Simulation summary

PW91 run on Li2TaNbO6 [R3], Pd atom occupying a Li lattice site (site 1 of 2), on 1 of 8 sublattice sites (remark: doubtful: it includes the strain energy of another functional's geometry) finished: substitutional energy = 5.32 eV
r²SCAN run on Li2IrGa [F-43m], Si atom occupying a Ga lattice site, on 1 of 8 sublattice sites finished: substitutional energy = -0.56 eV
AM05 run on LiPdGa2 [Fm-3m], Pb atom occupying a Ga lattice site, on 1 of 16 sublattice sites (remark: doubtful: it includes the strain energy of another functional's geometry) finished: substitutional energy = 1.17 eV
MACE-MPA-0 (machine-learned potential) run on CoCl2 [I-42d], In atom occupying a Co lattice site, on 1 of 10 sublattice sites finished: substitutional energy = -1.19 eV
MACE-MPA-0 (machine-learned potential) run on perovskite CsCdF3, Ag atom occupying a Cd lattice site, on 1 of 7 sublattice sites finished: substitutional energy = 3.11 eV
PBEsol run on CsO2 [I4/mmm], N atom occupying an O lattice site, -2% (001) epitaxial strain, dopant fraction 1/16 finished: substitutional energy = 1.16 eV
r²SCAN+SOC run on ordered ThAs0.25P0.75 [Im-3m], Ge atom occupying an As lattice site, on 1 of 4 sublattice sites (remark: doubtful: it includes the strain energy of another functional's geometry) finished: substitutional energy = 1.52 eV
MACE-MPA-0 (machine-learned potential) run on ordered Zr0.75Ti0.25N [Pm-3m], Hf atom occupying a Ti lattice site, on 1 of 4 sublattice sites finished: substitutional energy = -0.47 eV
PBEsol run on Si3Ge2Sn [P3m1], P atom occupying a Ge lattice site (site 4 of 4), on 1 of 12 sublattice sites finished: substitutional energy = 0.50 eV
r²SCAN+SOC run on Mo6InAs [Pm-3], Hg atom occupying an In lattice site, on 1 of 4 sublattice sites finished: substitutional energy = 0.61 eV
MACE-MPA-0 (machine-learned potential) run on ScOs2 [P6_3/mmc], Hf atom occupying a Sc lattice site, on 1 of 12 sublattice sites finished: substitutional energy = -0.06 eV
r²SCAN run on Mg2SiO4 [P-3m1], N atom occupying an O lattice site (site 1 of 2), on 1 of 24 sublattice sites finished: substitutional energy = 6.13 eV
PBEsol run on alpha-Pb3V2O8, In atom occupying a Pb lattice site (8-fold site), on 1 of 6 sublattice sites finished: substitutional energy = 1.19 eV
MACE-MPA-0 (machine-learned potential) run on ordered Ge0.75Si0.25 [P3m1], P atom occupying a Si lattice site (site 2 of 2), on 1 of 8 sublattice sites finished: substitutional energy = -0.01 eV
SevenNet-l3i5+D3(BJ) (machine-learned potential) run on ordered Cd0.75Zn0.25S [P3m1], Sb atom occupying a Zn lattice site, ε_biaxial = -2.4%, strain plane (0001) in the ordered-cell basis, doping level 1/4 finished: substitutional energy = 2.02 eV
LDA run on LiInOTe [Pmm2], Sn atom occupying an In lattice site, on 1 of 8 sublattice sites finished: substitutional energy = 0.13 eV
rev-vdW-DF2 run on Ba3Al3SiGe2 [R32], Zn atom occupying a Si lattice site, on 1 of 4 sublattice sites (remark: doubtful: it includes the strain energy of another functional's geometry) finished: substitutional energy = 0.40 eV
PBE+D3(BJ) run on NaLiAl2O4 [C2/m], Ba atom occupying a Na lattice site, on 1 of 4 sublattice sites (remark: doubtful: it includes the strain energy of another functional's geometry) finished: substitutional energy = 4.74 eV
PBEsol run on CaF2 [Fm-3m], O atom occupying a F lattice site, on 1 of 32 sublattice sites finished: substitutional energy = 4.61 eV
r²SCAN run on Na2Zn2O3 [P43212], N substituting for O (4-fold site), 1 in 12 finished: substitutional energy = 4.53 eV
PET-OMAD-S (machine-learned potential) run on Zr2NbC2N [P-3m1], Mo substituting for Nb, 1 in 4 finished: substitutional energy = 1.39 eV
PBEsol run on TiMoSi4 [F222], W atom occupying a Mo lattice site, on 1 of 6 sublattice sites finished: substitutional energy = 0.47 eV
PBEsol+D3 run on Ge2SiN4 [Imma], Ga atom occupying a Si lattice site, on 1 of 4 sublattice sites (remark: doubtful: it includes the strain energy of another functional's geometry) finished: substitutional energy = 3.61 eV
PBE+D3(BJ) run on Ga2Al2NP3 [C2], Si substituting for N, 1 in 4 (remark: doubtful: it includes the strain energy of another functional's geometry) finished: substitutional energy = 3.36 eV
PBE run on CuGaTe2 [R3m], Mg substituting for Cu, 1 in 7 (remark: doubtful: it includes the strain energy of another functional's geometry) finished: substitutional energy = -0.95 eV
r²SCAN run on calcite-type GaBO3 [R-3c], Si substituting for Ga, 1 in 8 finished: substitutional energy = 1.78 eV
PBE run on SbNbS4 [P-6m2], Br atom occupying a S lattice site (next to 3 Sb), on 1 of 16 sublattice sites (remark: doubtful: it includes the strain energy of another functional's geometry) finished: substitutional energy = -1.08 eV
LDA run on γ-P3N5, Si atom occupying a P lattice site (4-fold site), on 1 of 12 sublattice sites (remark: doubtful: it includes the strain energy of another functional's geometry) finished: substitutional energy = 0.49 eV
PBEsol run on NbSiAs [P4/nmm], In substituting for Si, 1 in 8 finished: substitutional energy = 2.11 eV
MACE-MPA-0+D3(BJ) (machine-learned potential) run on InGaSSe [R3m], As substituting for Se, 1 in 7 finished: substitutional energy = 1.51 eV
PBEsol run on stannite Cu2ZnSnSe4, Te atom occupying a Se lattice site, on 1 of 20 sublattice sites (remark: doubtful: it includes the strain energy of another functional's geometry) finished: substitutional energy = 0.55 eV
PET-OMat-S (machine-learned potential) run on KCd13 [Fm-3c], Mg atom occupying a Cd lattice site (12-fold site), on 1 of 26 sublattice sites finished: substitutional energy = -0.42 eV